Calculated properties

With PW91, we obtain for a (1 0 0)-oriented surface of KAlF4 [No. 119] (14.6 Å thick film) an electron affinity of 2.70 eV.

With r²SCAN, we obtain for a (1 0 0)-oriented surface of ordered Mg0.2Cd0.2Zn0.6Se [No. 44] (8.2 Å thick film) an electron affinity of 3.74 eV.